Simulation summary

ZrO2 (Pca21), interstitial Li | r2SCAN with HSE06 band edges (remark: further charges may be stable) | donor level (+1/0) above E$_v$ 4.79 eV | donor level (+1/0) below E$_c$ 0.71 eV
CaMgSi (Pnma), Li on Ca's site | HSE | acceptor level (0/−1) above E$_v$ 0.00 eV | acceptor level (0/−1) below E$_c$ 0.29 eV
beta-gallium oxide, chlorine-carbon pair (Cl$_\text{O}$–C$_\text{O}$) | PBE0 | transition level (+1/−1) above E$_v$ 3.61 eV
Ba2YAlSe5 (P-1), Ba vacancy, site 2i at 0.13 0.48 0.29 | DD-RSH-CAM | triple donor level (+3/+2) above E$_v$ 0.25 eV | triple donor level (+3/+2) below E$_c$ 2.78 eV | transition level (0/−2) above E$_v$ 1.01 eV | transition level (0/−2) below E$_c$ 2.03 eV
Be1 Te2 Zn1 (Pmn2$_1$), tellurium monovacancy (V$_\text{Te}$), on the 2a site, fractional coordinates 0, 0.1, 0.38 | HSE (remark: further charges may be stable) | transition level (+2/0) above E$_v$ 0.50 eV | transition level (+2/0) below E$_c$ 2.07 eV | transition level (0/−2) above E$_v$ 1.71 eV | transition level (0/−2) below E$_c$ 0.86 eV
Ag2 Ge1 Hg1 Se2 Te2 (C2), tellurium monovacancy (V$_\text{Te}$) | DD-RSH-CAM (remark: further charges may be stable) | transition level (+2/0) above E$_v$ 0.28 eV | transition level (+2/0) below E$_c$ 0.42 eV
Mg2 S3 Sr1 (P-3m1), nickel atom occupying a magnesium lattice site (Ni$_\text{Mg}$) | r2SCAN with HSE06 band edges | double acceptor level (−1/−2) above E$_v$ 3.13 eV | double acceptor level (−1/−2) below E$_c$ 0.41 eV
diamond cubic Si (Fd-3m), interstitial Na | HSE | donor level (+1/0) above E$_v$ 1.12 eV | donor level (+1/0) below E$_c$ 0.03 eV [expt.: Si (Fd-3m): defect level below the conduction band 0.032 eV (for Na, donor, interstitial, implanted, annealed 720 C), defect level below the conduction band 0.032 eV (for Na, donor, interstitial, implanted, annealed 670 C)]
Y3ScO6 (Ia-3), interstitial O | HSE (remark: further charges may be stable) | transition level (0/−2) above E$_v$ 2.06 eV | transition level (0/−2) below E$_c$ 3.31 eV
Mg1 S4 Zn3 (P-43m), zinc-on-sulfur antisite defect (Zn$_\text{S}$) | DD-RSH-CAM (remark: further charges may be stable) | acceptor level (0/−1) above E$_v$ 3.79 eV | acceptor level (0/−1) below E$_c$ 0.58 eV | double acceptor level (−1/−2) above E$_v$ 4.32 eV | double acceptor level (−1/−2) below E$_c$ 0.04 eV
MgCd3Te4 (I-42m), Te on Cd's site, site 4d at 0 0.5 0.25 | r2SCAN+rVV10 with HSE06 band edges | double acceptor level (−1/−2) above E$_v$ 1.54 eV | double acceptor level (−1/−2) below E$_c$ 0.47 eV
zircon-type hafnium silicate, titanium-fluorine pair (Ti$_\text{Hf}$–F$_\text{O}$) | r²SCAN (remark: some electrons of F_O–Ti_Hf(-4) may be the host's own) | transition level (−3/−4) above E$_v$ 6.05 eV
chalcopyrite BeSiAs$_2$, aluminum atom occupying a silicon lattice site (Al$_\text{Si}$) | r2SCAN with HSE06 band edges | acceptor level (0/−1) above E$_v$ 0.06 eV | acceptor level (0/−1) below E$_c$ 1.60 eV
zinc-blende GeSi (F-43m), Sb on Ge's site | HSE (remark: further charges may be stable) | donor level (+1/0) above E$_v$ 1.08 eV | donor level (+1/0) below E$_c$ 0.02 eV
Mg3 O4 Zn1 (Cmmm), hydrogen interstitial defect (H$_\text{i}$) | HSE | transition level (+1/−1) above E$_v$ 4.47 eV | transition level (+1/−1) below E$_c$ 0.82 eV
WMoSe4 (P-6m2), Re on Mo's site | DD-RSH-CAM | donor level (+1/0) above E$_v$ 0.88 eV | donor level (+1/0) below E$_c$ 0.53 eV
As1 Be1 P1 Si1 (I2$_1$2$_1$2$_1$), arsenic monovacancy (V$_\text{As}$) | DD-RSH-CAM | donor level (+1/0) above E$_v$ 0.88 eV | donor level (+1/0) below E$_c$ 0.71 eV | acceptor level (0/−1) above E$_v$ 1.45 eV | acceptor level (0/−1) below E$_c$ 0.15 eV
CuAu-ordered GaAlAs$_2$ (P-4m2), magnesium atom occupying an aluminum lattice site (Mg$_\text{Al}$) | HSE | acceptor level (0/−1) above E$_v$ 0.04 eV | acceptor level (0/−1) below E$_c$ 1.80 eV
chalcopyrite silver aluminum selenide, aluminum-on-selenium antisite defect (Al$_\text{Se}$) | HSE | acceptor level (0/−1) above E$_v$ 1.68 eV | acceptor level (0/−1) below E$_c$ 0.63 eV
romarchite (tin monoxide), hydrogen-fluorine pair (H$_\text{i}$–F$_\text{O}$) | r²SCAN | transition level (+2/0) above E$_v$ 0.00 eV
Li1 S1 Tl1 (P4/nmm), nitrogen atom occupying a sulfur lattice site (N$_\text{S}$) | HSE | triple donor level (+3/+2) above E$_v$ 0.48 eV | triple donor level (+3/+2) below E$_c$ 1.03 eV | acceptor level (0/−1) above E$_v$ 0.98 eV | acceptor level (0/−1) below E$_c$ 0.53 eV
m-hafnium oxide, nitrogen-nitrogen pair (N$_\text{i}$–N$_\text{i}$) | r²SCAN (remark: the host may rearrange around N_i–N_i(-4); N_i–N_i(-4) may not be converged) | transition level (−2/−4) above E$_v$ 3.22 eV
Al1 Nb1 O8 Sr4 (P2$_1$/c), niobium monovacancy (V$_\text{Nb}$) | r2SCAN with HSE06 band edges (remark: further charges may be stable) | acceptor level (0/−1) above E$_v$ 1.25 eV | acceptor level (0/−1) below E$_c$ 3.35 eV | transition level (−1/−5) above E$_v$ 2.32 eV | transition level (−1/−5) below E$_c$ 2.29 eV
Bi2 Mg2 Sr1 (P-3m1), lanthanum atom occupying a strontium lattice site (La$_\text{Sr}$) | r2SCAN+rVV10 with HSE06 band edges | donor level (+1/0) above E$_v$ 1.12 eV | donor level (+1/0) below E$_c$ 0.00 eV
CaIn2S4 (Cccm), interstitial S | HSE | transition level (+2/0) above E$_v$ 0.96 eV | transition level (+2/0) below E$_c$ 2.15 eV | transition level (0/−2) above E$_v$ 1.94 eV | transition level (0/−2) below E$_c$ 1.17 eV
Cd1 Hg1 Se1 Te1 (R3m), fluorine atom occupying a tellurium lattice site (F$_\text{Te}$) | r2SCAN+rVV10 with HSE06 band edges (remark: further charges may be stable) | transition level (+1/−1) above E$_v$ 0.36 eV | transition level (+1/−1) below E$_c$ 0.05 eV
Ba(ClO$_3$)$_2$·H$_2$O (C2/c), nitrogen atom occupying an oxygen lattice site (N$_\text{O}$), at (0.12, 0.36, 0.12), Wyckoff 8f | HSE | donor level (+1/0) above E$_v$ 1.25 eV | donor level (+1/0) below E$_c$ 5.85 eV | acceptor level (0/−1) above E$_v$ 2.98 eV | acceptor level (0/−1) below E$_c$ 4.12 eV
Ca1 Ge2 O5 (Pbam), hydrogen interstitial defect (H$_\text{i}$) | HSE | transition level (+1/−1) above E$_v$ 4.09 eV | transition level (+1/−1) below E$_c$ 0.79 eV
BaAs2O6 (C2/c), interstitial H | HSE | transition level (+1/−1) above E$_v$ 3.48 eV | transition level (+1/−1) below E$_c$ 1.52 eV
Se5 Si2 Sr2 (P2$_1$/c), nitrogen atom occupying a selenium lattice site (N$_\text{Se}$), atomic position 4e: 0.09, 0.08, 0.94 | r2SCAN+rVV10 with HSE06 band edges (remark: further charges may be stable) | acceptor level (0/−1) above E$_v$ 0.54 eV | acceptor level (0/−1) below E$_c$ 2.31 eV
cubic diamond (carbon), magnesium-boron pair (Mg$_\text{C}$–B$_\text{C}$) | HSE | donor level (+1/0) above E$_v$ 1.32 eV | donor level (+1/0) below E$_c$ 3.99 eV | acceptor level (0/−1) above E$_v$ 2.10 eV | acceptor level (0/−1) below E$_c$ 3.21 eV | double acceptor level (−1/−2) above E$_v$ 4.10 eV | double acceptor level (−1/−2) below E$_c$ 1.21 eV
Ag2 O9 Ti4 (C2/m), strontium atom occupying a silver lattice site (Sr$_\text{Ag}$), Wyckoff position 4i (0.06, 0, 0.16) | HSE (remark: further charges may be stable) | donor level (+1/0) above E$_v$ 2.67 eV | donor level (+1/0) below E$_c$ 0.51 eV